First-principles data

ZnP2O6 [C2/c], (001) surface, 4.7 Å film
functional: DFT (PBE)
surface energy: 0.77 J/m²

ZrMoIr2Si2 [Pmn21], (100) surface, 3.8 Å film
functional: DFT (PBEsol)
surface energy: 2.63 J/m²

In₂AlSb₃(100) slab [I4̄m2], 9.2 Å thick film
functional: PBEsol+D3(BJ)
surface energy: 0.74 J/m²

rutile-type zirconium oxide(100) slab, 7.4 Å thick film
functional: DFT (PBE)
surface energy: 1.08 J/m²
experimental value: ZrO2 (amorphous): mean surface energy 0.7 J/m² (surface enthalpy, derived from calorimetric data)

L12 Pt₃Mn(111) slab [Pm3̄m], 6.8 Å thick film
functional: DFT (PBE)
surface energy: 1.67 J/m²

ZrTi₂C₃(101̄0) slab [P3̄m1], 11.0 Å thick film
functional: CHGNet 0.3.0 (machine-learned potential)
surface energy: 2.79 J/m²

In₂Ga₃N₂As₃(100) slab [Imm2], 5.8 Å thick film
functional: DFT-LDA
remark: doubtful: it includes the strain energy of another functional's geometry
surface energy: 0.88 J/m²

Cs2SiF6 [Fm-3m], (110) surface, 9.4 Å film
functional: r2SCAN meta-GGA
surface energy: 0.19 J/m²

CoCu₂(001) slab [I4/mmm], 16.5 Å thick film
functional: DFT (PBEsol)
surface energy: 1.83 J/m²

InGa2Al2As5 [R3m], (11-20) surface, 8.1 Å film
functional: DFT (PBEsol)
surface energy: 0.66 J/m²

HgZnS2 [R3m], (11-20) surface, 5.9 Å film
functional: DFT (PBEsol)
surface energy: 0.35 J/m²

Pt2Si [I4/mmm], (100) surface, 7.9 Å film
functional: DFT (PBEsol)
surface energy: 1.86 J/m²